{"compound": "WSSe", "space_group": "R3m, no. 160", "system": "two-dimensional structure, 2 layers thick", "method": "SCAN", "remark": "doubtful", "ionization potential [eV]": 5.86}
{"compound": "CdZn₄SSe₄", "space_group": "Imm2, no. 44", "system": "(100) face, film thickness 8.0 Å", "method": "RPBE", "ionization potential [eV]": 5.70}
{"compound": "InI", "space_group": "Cmcm, no. 63", "system": "(001) face, film thickness 4.7 Å", "method": "HSE06@PBE", "ionization potential [eV]": 5.73}
{"compound": "GeCrTe3", "space_group": "R-3", "system": "sheet, 2 layers", "method": "PBE+D3(BJ)", "ionization potential [eV]": 4.88}
{"compound": "rutile GeO₂", "system": "(001) face, film thickness 5.8 Å", "method": "DFT-PBEsol", "ionization potential [eV]": 7.83}
{"compound": "CdO", "system": "thin film exposing the (101̄0) face, t ≈ 12 Å, outermost Cd atoms replaced with Ni", "method": "DFT-r2SCAN", "ionization potential [eV]": 5.56}
{"compound": "cotunnite-type CaH₂", "system": "(010) face, film thickness 3.5 Å", "method": "DFT-PBEsol", "ionization potential [eV]": 5.08}
{"compound": "ScInN₂", "space_group": "P3m1, no. 156", "system": "(112̄0) face, film thickness 5.3 Å", "method": "DFT-PBEsol", "ionization potential [eV]": 4.48}
{"compound": "PbSn₄Te₅", "space_group": "I4/mmm, no. 139", "system": "(110) face, film thickness 12.9 Å", "method": "SCAN", "ionization potential [eV]": 4.22}
{"compound": "wurtzite AlP", "system": "(101̄0) face, film thickness 6.7 Å", "method": "HSE06@PBE", "ionization potential [eV]": 6.24}
{"compound": "InScO₃", "space_group": "C2/m, no. 12", "system": "(100) face, film thickness 23.0 Å", "method": "DFT (LDA)", "ionization potential [eV]": 6.52}
{"compound": "GaS", "system": "Pb substituting for Ga in a sheet, 1 in 18", "method": "DFT-HSE06", "remark": "doubtful", "ionization potential [eV]": 4.87}
{"compound": "orthorhombic PdS₂", "space_group": "Pbca, no. 61", "system": "two-dimensional structure, 2 layers thick", "method": "rVV10", "ionization potential [eV]": 5.27}
{"compound": "MoSSe", "space_group": "P63mc", "system": "sheet, 2 layers", "method": "optB88-vdW", "remark": "doubtful", "ionization potential [eV]": 4.74}
{"compound": "WSiC2", "space_group": "P3m1", "system": "(11-20) surface, 4.6 Å film", "method": "DFT-PBE", "ionization potential [eV]": 4.86}
{"compound": "Mg₃P₂", "space_group": "Pn3̄m, no. 224", "system": "(111) face, film thickness 7.0 Å", "method": "DFT-PBE", "ionization potential [eV]": 4.26}
{"compound": "Pt₄Se₇Te", "system": "two-dimensional structure", "method": "DFT-PBEsol", "remark": "doubtful", "ionization potential [eV]": 4.96}
{"compound": "Ga₂SeS", "system": "two-dimensional structure", "method": "PBE+D3", "ionization potential [eV]": 6.02}
{"compound": "Zn₄Se₂TeS", "space_group": "I4̄2m, no. 121", "system": "(100) face, film thickness 14.2 Å", "method": "DFT (LDA)", "ionization potential [eV]": 4.97}
{"compound": "Cs2SiF6", "space_group": "Fm-3m", "system": "(110) surface, 6.3 Å film", "method": "DFT-PBEsol", "ionization potential [eV]": 7.73}
{"compound": "HfZrS4", "space_group": "C2/m", "system": "sheet, 2 layers", "method": "DFT-HSE06", "ionization potential [eV]": 6.90}
{"compound": "Sn₅S₂Se₃", "space_group": "R3̄m, no. 166", "system": "(112̄0) face, film thickness 8.4 Å", "method": "DFT-PBE", "ionization potential [eV]": 4.63}
{"compound": "In₂Al₃As₄Sb", "space_group": "R3m, no. 160", "system": "(112̄0) face, film thickness 4.2 Å", "method": "DFT (LDA)", "ionization potential [eV]": 5.45}
{"compound": "CsRbTiF6", "space_group": "P3m1", "system": "(11-20) surface, 12.1 Å film", "method": "DFT-PBEsol", "ionization potential [eV]": 7.79}
{"compound": "SiO₂", "space_group": "Pna2₁, no. 33", "system": "(100) face, film thickness 10.2 Å", "method": "DFT-PBE", "ionization potential [eV]": 6.86, "observed": "SiO2 (amorphous): ionisation energy = 9.4 eV"}
{"compound": "TlAlPAs", "space_group": "P3m1, no. 156", "system": "(112̄0) face, film thickness 10.3 Å", "method": "DFT-r2SCAN", "ionization potential [eV]": 5.14}
{"compound": "beta-GaN", "system": "(110) face, film thickness 11.1 Å", "method": "PBE0@PBE", "ionization potential [eV]": 6.95, "observed": "GaN (P63mc): ionisation energy = 7.5 eV (p-type; sum of electron affinity and band gap)"}
{"compound": "MgCdZn3Se5", "space_group": "Imm2", "system": "(100) surface, 6.1 Å film", "method": "DFT-r2SCAN", "ionization potential [eV]": 5.85}
{"compound": "Bi₂S₃", "system": "P dopant on a S site (3-fold site) in a sheet, x_P = 8.33%", "method": "DFT-HSE06", "remark": "doubtful", "ionization potential [eV]": 6.58}
{"compound": "zinc blende CdSe", "system": "(110) face, film thickness 17.2 Å", "method": "PBEsol+D3(BJ)", "ionization potential [eV]": 5.66, "observed": "CdSe (wurtzite, P63mc): ionisation energy = 6.62 eV ((110) face, photothreshold)"}
{"compound": "HgZnSeTe", "space_group": "R3m, no. 160", "system": "(112̄0) face, film thickness 8.8 Å", "method": "PBE+D3(BJ)", "ionization potential [eV]": 5.29}
{"compound": "Ca2NH", "space_group": "P-3m1", "system": "(10-10) surface, 9.0 Å film", "method": "DFT-PBEsol", "ionization potential [eV]": 2.58}